TiAs (space group P63/mmc) by DFT-LDA => density of states within about 0.2 eV of the Fermi level 0.470 states/eV per atom
delta-WN (space group P-6m2) by r2SCAN meta-GGA => density of states within about 0.2 eV of the Fermi level 0.491 states/eV per atom, mean Fermi velocity 7.316 10⁵ m/s, shear modulus (Hill average) 182.4 GPa, Young's modulus (Hill average) 475.1 GPa, elastic constant C11 685.0 GPa, elastic constant C12 194.8 GPa [measured: WN (phase not stated): Young's modulus 390 GPa (single crystal)]
WReSe4 (space group P-6m2) by PBE+D3(BJ) => density of states within about 0.2 eV of the Fermi level 0.549 states/eV per atom, spin polarisation near the Fermi level 10.65 %, largest spin moment on one atom 0.316 μB
Li2PbSi (space group P6_3/mmc) by DFT (PBEsol) (remark: doubtful) => density of states within about 0.2 eV of the Fermi level 0.358 states/eV per atom
HfZrTiN3 (space group P3m1), +0.5% uniaxial strain along [0001] by LAK => density of states within about 0.2 eV of the Fermi level 0.346 states/eV per atom
VN (space group P63/mmc) by r²SCAN+rVV10 => density of states within about 0.2 eV of the Fermi level 0.348 states/eV per atom
WMoN2 (space group P-6m2) by r2SCAN meta-GGA => density of states within about 0.2 eV of the Fermi level 0.427 states/eV per atom
Ru5Cu3 (space group Im-3m), at 2 GPa by DFT (PBEsol) => density of states within about 0.2 eV of the Fermi level 1.484 states/eV per atom, spin polarisation near the Fermi level 48.27 %, largest spin moment on one atom 1.150 μB